beta-Si3N4 (P63/m), N vacancy defect (v_N), lowest-energy configuration for each charge state; hybrid DFT (HSE06) (remark: not checked against measurements); (+/0) defect level above the top of the valence band 2.85 eV; pressure coefficient of the (+1/0) charge transition level with respect to the valence band edge 5 meV/GPa; shift per unit pressure of the (+1/0) trap depth measured from the conduction band edge, E_C − E_T 9 meV/GPa